DFT-HSE06 predicts that a neutral lanthanum vacancy defect in SrLaTi2O6 in #121 (40-atom supercell, elemental reference states) (remark: doubtful: it includes the strain energy of another functional's geometry) has an E_f of 2.34 eV.
DFT (LDA) gives Ir2NiCu2Al5 in #38 a mean density of states in a window of roughly ±0.4 eV centred on EF of 0.295 states/eV per atom.
DFT-HSE06 predicts that Mg3Cd3La8Ge2 in I4/mmm has a mean density of states in a window of roughly ±0.4 eV centred on EF of 0.726 states/eV per atom.
DFT-HSE06 predicts that the (100) surface of Li2ZnSiS4 in I-4 (13.8 Å film) has a VBM depth below vacuum of 7.01 eV.
DFT-PBEsol predicts that a (101) film of MoSi2 (molybdenum disilicide) (ca. 12 Å thick, outermost silicon exchanged for arsenic) has an average nearest-neighbour interatomic distance of 2.574 Å, a thickness t measured between outermost atomic centres of 10.86 Å and a distance from a substituted site to the nearest host atom in the film of 2.598 Å.
DFT-r2SCAN predicts that tellurium on the bismuth site in Ba5Bi2O2 in #12 (1-in-8 replacement) (remark: doubtful: the result may have an error that comes from the set-up or the analysis) has a doped-site bond distance d_avg, averaged over the 8 nearest neighbours of 3.680 Å.
DFT-PBEsol gives the Cs4PtO4 (010) surface in #12 (9.9 Å thick film) a calculated band gap Eg of 0.00 eV.
rVV10 gives a sheet of SnZnS2 in #186 (1 monolayer) a cleaving energy of 0.73 J/m^2.
DFT-PBEsol predicts that Ca2MnIr4P3 in #115 (remark: not the ground state) has a bulk modulus K of 182 GPa.
WC predicts that the Zr2Pd2AlSb (110) surface in #122 (8.8 Å thick film) (remark: doubtful: it includes the strain energy of another functional's geometry) has a surface energy γ of 1.88 J/m^2.
HSE06+D3(BJ) gives a neutral copper interstitial in MgSnO2 in #39 (32-atom supercell, elemental reference states) (remark: doubtful: it includes the strain energy of another functional's geometry) an E_f of 1.73 eV.
DFT (LDA) gives a sheet of BiRhBr6 in #5 (1 monolayer) a CBM effective mass of 2.10 m₀.
r²SCAN+D3(BJ) predicts that the TiV (001) surface in #129 (19.3 Å thick film) has a surface energy γ of 2.02 J/m^2.
DFT-r2SCAN gives Ba4Pt4In2SnPbGe8 in #107 a theoretical density of 8.634 g/cc, an average nearest-neighbour interatomic distance of 2.777 Å, a mean bond length at the Sn site for 5-fold coordination of 2.815 Å and a mean bond length at the Pb site for 5-fold coordination of 2.888 Å.
DFT-HSE06 predicts that Hf3ZrPt4Ga2Bi2 in C2 has a theoretical density of 12.93 g/cc, an average nearest-neighbour interatomic distance of 2.674 Å, an a of 8.941 Å, a cell parameter along the b axis of 12.60 Å, a c-axis length of 6.321 Å and an angle β between the conventional lattice vectors a and c of 134.9 °.
DFT-HSE06 predicts that the (101) surface of Ba3Y2O6 in I4/mmm (12.8 Å film) has a calculated band gap Eg of 3.77 eV.
DFT-HSE06 gives a neutral molybdenum-on-titanium antisite defect in Ti2MoBi in #123 (32-atom supercell, elemental reference states) (remark: doubtful: it includes the strain energy of another functional's geometry) an E_f of 1.40 eV.
DFT-PBEsol gives the CdZnO2 (010) surface in #33 (10.3 Å thick film) a surface energy γ of 0.92 J/m^2.
DFT-PBEsol gives the Au2Sn2Sb (010) surface in #36 (18.8 Å thick film) a mean density of states in a window of roughly ±0.2 eV centred on EF of 0.422 states/eV per atom.
vdW-DF2 gives the (100) surface of Rb5Cl4I in C2/m (13.6 Å film) a calculated direct band gap of 2.742 eV.
PET-MAD-S 1.6 (machine-learned potential) predicts that the Au3Cu (10-10) surface in #166 (8.2 Å thick film) has a surface energy γ of 1.04 J/m^2.
HISS gives the Sc2Cu2Sn (110) surface in #65 (15.8 Å thick film) a calculated band gap Eg of 0.00 eV.
PET-OMat-S (machine-learned potential) gives I substituting for Te in Sc6CuTe2 in P-62m (1 in 6) a substitution energy E_sub of 1.32 eV.
r²SCAN+D3(BJ) predicts that a neutral astatine-on-cadmium antisite defect (site 1 of 2) in CdAt2 in #166 (24-atom supercell) (remark: doubtful: the moment doesn't fit the electron count, so bands are partly filled on this k-mesh) has a calculated ε(lowest unoccupied) − ε(highest occupied) of 0.000 eV.
DFT-r2SCAN gives Ti10Mn8FeRu in #139 (remark: doubtful) a calculated band gap Eg of 0.00 eV.
DFT-HSE06 gives the Mg4Pd2Ag3 (10-10) surface in #164 (15.6 Å thick film) a calculated band gap Eg of 0.00 eV.
DFT (LDA) predicts that the La2Rh2In (100) surface in #127 (11.4 Å thick film) has a calculated band gap Eg of 0.00 eV.
MS0 predicts that P substituting for Se (site 2 of 3) in Ta2PdSe6 in C2/m (1 in 18) has a mean density of states in a window of roughly ±0.4 eV centred on EF of 0.227 states/eV per atom.
r²SCAN-L gives a neutral Cu-on-Si antisite in LuCu2Si2 in I4/mmm (25-atom cell, from the pure elements) (remark: doubtful: it includes the strain energy of another functional's geometry) an E_f of 0.89 eV.
DFT-HSE06 predicts that the YAgCuIn (110) surface in #216 (9.5 Å thick film) (remark: doubtful: it includes the strain energy of another functional's geometry) has a surface energy γ of 1.19 J/m^2.
BEEF-vdW gives niobium on the tantalum site in Ta3Mn in #223 (1-in-24 replacement) a mean density of states in a window of roughly ±0.4 eV centred on EF of 1.087 states/eV per atom.
DFT-PBEsol gives BaPbTiSnO6 in #47 a formation enthalpy of -2.31 eV per atom.